Computed values

At the PET-OMat-S+D3(BJ) (machine-learned potential) level, a substitutional In impurity at the Pb site (InPb) in tetragonal lead(II) titanate (1 in 6) shows an energy of substitution of 0.97 eV.
At the LDA (VWN) level, O1-cobalt(IV) oxide (space group P-3m1, no. 164) shows a density of states within about 0.2 eV of the Fermi energy of 0.928 states/eV per atom, an average band velocity magnitude at EF of 1.586 10⁵ m/s, a spin polarisation in the vicinity of the Fermi level of -36.40 % and a largest local spin magnetic moment μ_spin of 0.475 μ_B.